- amorphous In-Ga-O with In:Ga = 1:5, H atom (of a hydroxyl; nearest O at 0.964 and 2.39 Å; its O has Ga at 1.97 Å (which has 5 O), Ga at 2.10 Å (5 O), Ga at 2.23 Å (5 O)) at interstitial H (charge -1; as a hydroxyl; nearest metals Ga at 2.6 Å, Ga at 2.6 Å, Ga at 2.7 Å, Ga at 2.8 Å and Ga at 3.0 Å): LAK on r2SCAN geometries (remark: such values missed their lab check, which had only other elements; a learned potential made the glass; metals trap two of the electrons, and in HSE06 such forms are almost never as stable as charge +1; includes a lasting rearrangement of the glass) ²H quadrupolar coupling constant (C_Q) 0.302 MHz, quadrupolar asymmetry parameter η_Q 0.03
- m-ZrO2, substitutional C on the O site, O site in a shell of 4 Zr, mean radius 2.21 Å, charge states 0 and -1 with net moments of 0 μB and 1 μB respectively, the 0 state being metastable: DD-r2SCAN (remark: one charge is never the lowest (negative U); a lower electronic state was found; the carrier changes its orbital on the way; one vibration describes it poorly; from an extrapolated curve; such barriers missed their lab check, and real ones can be far lower) ΔE_b for electron capture, q = 0 (classical, from potential energy curves along the configuration coordinate) 0.07 eV
- amorphous In-Zn-O with In:Zn = 5:1, H on metal at an O vacancy holding one H (charge -1; with two electrons trapped on metals): r²SCAN (remark: such values missed their lab check, which had only other elements; a learned potential made the glass; most sites may ionize in a larger cell; some sites aren't minima in HSE06; most sites are probably less stable than at charge +1) mean magnitude of the ²H quadrupolar coupling constant C_Q over 13 sites 0.052 MHz, ²H nuclear quadrupole coupling constant C_Q (absolute value, minimum over 13 sites) 0.020 MHz, largest ²H NMR quadrupolar coupling magnitude C_Q in a set of 13 sites 0.077 MHz, SD (1σ) of abs(C_Q) for ²H over 13 sites 0.018 MHz
- RuAl in Pm-3m, interstitial N atom, CsCl-type structure, 108-site supercell: r²SCAN (remark: not checked against measurements) site-preference energy vs. off-center N in an Al vacancy, Ru-rich limit 2.06 eV, site-preference energy vs. off-center N in an Ru vacancy, Ru-rich limit 1.46 eV
- NH2NH* on C6H6-precovered Mo(110), 1.7 C6H6 nm⁻², 1.75 nm² of surface per periodic cell: r2SCAN+rVV10//rev-vdW-DF2 (remark: the same calculation in rev-vdW-DF2 missed its lab check on clean surfaces; the clean surface's cell may differ in width) ΔE_ads relative to the clean surface (positive = weaker adsorption) 0.34 eV
- hydrogen interstitial (H_i) in amorphous In-Sn oxide with In:Sn = 5:1, N = 155 atoms, sample 4: HISS + transition-state theory with r2SCAN prefactors (remark: a learned potential made the glass; the activation energy is too high, to judge by measurements on In-Ga-Zn oxides) defect diffusivity at 100 °C in charge state +1, as log10(D in cm²/s) -21.6, defect diffusivity at 200 °C in charge state +1, as log10(D in cm²/s) -17.3, defect diffusivity at 300 °C in charge state +1, as log10(D in cm²/s) -14.5, defect diffusivity at 400 °C in charge state +1, as log10(D in cm²/s) -12.5
- bare amorphous Al2O3 substrate, C atom (bonded to 3 H and C) of intact adsorbed acetic acid, at a coverage of 0.90/nm²: PBEsol ΔSCF on r2SCAN+rVV10 geometries (remark: one small patch, and a learned potential made the glass; at best metastable, as a reacted form is lower) C 1s binding energy (referenced to the vacuum level of the adsorbate-free surface, calibrated to one measured line) 291.84 eV
- α-cristobalite SiO2(101) with 4.9 Q³ silanols/nm², Cl atom (in C6H18ClInSbSi2; bonded to In; accepting an H bond from O) of the adsorbed product of the step O-InCl2* + Sb(SiMe3)3 → O-InCl(Sb(SiMe3)2)* + SiMe3Cl (earlier: InCl3 monomer binds at O-H and loses Cl as HCl), at a coverage of 0.61/nm²: r2SCAN on r2SCAN+rVV10 geometries (remark: the product may have lower forms) ground-state Bader charge of Cl -0.63 e
- SiH3(NiPr2) adsorbed on the clean Cu2O(111) surface, coverage 0.81 per nm², reacted: split into SiC6H16N (on Cu and O) and H (on Cu), 1 Si-H bond opened: RPBE-D3//r2SCAN+rVV10 (remark: not checked against measurements; other products may be lower) E_ads for reactive adsorption from the gas phase (negative if exothermic) -2.55 eV
- Hf(CH3O)(ads) + H(ads) → Hf(ads) + CH3OH(ads) on Si-terminated HfSi(210) (axes b < c < a): rev-vdW-DF2 (remark: this method missed its lab check; the saddle is only one stage's, and another may be higher; the barrier may be too low, as DFT didn't follow the whole path; DFT didn't follow the whole path) reaction barrier referenced to the separately adsorbed reactants 2.35 eV
- wet-etch step in which aqueous HCl breaks the In-O bond of In(OH)2(H2O)-OZn(OH)(H2O)2 (cluster model of an IGZO- or ITO-type oxide of In, Ga, Zn or Sn), microsolvated by 3 additional H2O, c(preassociated etchant) = 1 mol/L, entering ligand first adds to the metal center: ωB97M-V/C-PCM//B3LYP-D4 (remark: this method missed its lab check; the metal has fewer neighbors than in many solids, so may react far more easily than its film; the metal may hold too few waters; ωB97M-V's barriers on metals are below measured ones; forms with a further bridge, which can be much lower, were left out) decadic logarithm of the Eyring–Polanyi rate per bond in s⁻¹ at 25 °C with the pre-formed etchant complex at 1 mol dm⁻³ 7.1
- gas-phase dissociation BPhCl2⁺ → BCl2⁺ + Ph: ωB97M-V//ωB97X-D3(BJ) (remark: not checked against measurements) D(0 K) 3.17 eV